DFT results

With rVV10, we obtain for TiZr₂S₃H₃I₃ in Cm a hole effective mass (harmonic mean over directions) of 1.341 mₑ, a G_Hill of 24.05 GPa, an isotropic Young's modulus in the Voigt–Reuss–Hill (VRH) scheme of 61.35 GPa and a Hill-averaged Poisson ratio of 0.276.
Calculations on MgV2S2O4 in C2/m with LDA (remark: doubtful: it includes the strain energy of another functional's geometry) yield an alloy formation enthalpy from the C2/m parent compounds MgV₂O₆ and MgV₂S₆ of -0.010 meV/atom.